Simulation summary

At the GGA-PBEsol level, Sn2Ge7Si in #8 shows a density of states N(E) averaged over approximately E_F ± 0.2 eV of 0.033 states/eV per atom.

At the r²SCAN+rVV10 level, CoNi3Cu4 in #35 shows a density of states N(E) averaged over approximately E_F ± 0.2 eV of 0.720 states/eV per atom, a spin polarization around the Fermi energy of -57.23 % and a largest on-site spin moment of 1.919 μ_B.

At the r²SCAN level, CuNi4In in #187 shows a density of states N(E) averaged over approximately E_F ± 0.2 eV of 0.779 states/eV per atom.

At the HSE06 level, Ta3Nb7 in #12 ((010) biaxial strain, ε_∥ = +1%, ε_⊥ = 0) shows a density of states N(E) averaged over approximately E_F ± 0.2 eV of 1.195 states/eV per atom.

According to GGA-PBEsol, Zr5MoCu2 in #139 (using the Ti5MoCu2 cell parameters) has a density of states N(E) averaged over approximately E_F ± 0.2 eV of 0.834 states/eV per atom.

At the r²SCAN-L level, Ta2GaC MAX phase in P63/mmc (+1.5% uniaxial strain along [1-100]) shows a density of states N(E) averaged over approximately E_F ± 0.2 eV of 0.397 states/eV per atom.

According to r²SCAN, MnIr2 in #63 (remark: not the ground state; doubtful) has a density of states N(E) averaged over approximately E_F ± 0.2 eV of 0.946 states/eV per atom.

At the HSE06 level, Ge3Si4C3 in Cm (at 8 GPa) (remark: doubtful: the cell's symmetry or starting geometry may have kept it from a lower structure) shows a density of states N(E) averaged over approximately E_F ± 0.2 eV of 0.105 states/eV per atom.

According to v2-sregTM, HfTa4W5 in #123 has a density of states N(E) averaged over approximately E_F ± 0.2 eV of 0.915 states/eV per atom.

At the MS-B86bl level, Nb3Se in #223 (using the Nb3Te cell parameters) shows a density of states N(E) averaged over approximately E_F ± 0.2 eV of 0.552 states/eV per atom.

According to r²SCAN, Cr4Mo3 in #12 ((001) biaxial strain, ε_∥ = +2.25%, ε_⊥ = 0) has a density of states N(E) averaged over approximately E_F ± 0.2 eV of 0.705 states/eV per atom, a ΔE vs. the undeformed cell of 24.86 meV per atom and a mean biaxial stress (tension positive) of 12.81 GPa.

At the GGA-PBEsol level, MnPtAu2 in #123 (remark: not the ground state) shows a density of states N(E) averaged over approximately E_F ± 0.2 eV of 0.243 states/eV per atom, a mean Fermi velocity ⟨v_F⟩ of 6.273 10⁵ m/s, a spin polarization around the Fermi energy of -19.37 %, a largest on-site spin moment of 4.071 μ_B, a K_MCA (> 0 for an easy axis) of 0.806 MJ/m³ and an orbital magnetic moment μ_L of the most magnetic species of 0.011 μ_B.

According to v2-sregTM, NbMoS4 in #160 has a density of states N(E) averaged over approximately E_F ± 0.2 eV of 0.452 states/eV per atom.

At the GGA-PBEsol level, CuAu2AgIn2 in #160 shows a density of states N(E) averaged over approximately E_F ± 0.2 eV of 0.386 states/eV per atom.

At the rSCAN level, CoCuSn2 in #164 shows a density of states N(E) averaged over approximately E_F ± 0.2 eV of 0.586 states/eV per atom and a mean Fermi velocity ⟨v_F⟩ of 6.059 10⁵ m/s.

According to GGA-PBEsol, NiFe in #129 has a density of states N(E) averaged over approximately E_F ± 0.2 eV of 0.943 states/eV per atom, a mean Fermi velocity ⟨v_F⟩ of 2.988 10⁵ m/s, a spin polarization around the Fermi energy of -20.71 % and a largest on-site spin moment of 2.362 μ_B. Measurements on Fe0.5Ni0.5 (alloy, Fm-3m) find an ordered moment of 2.6 μB (for Fe, neutron diffraction and magnetometry).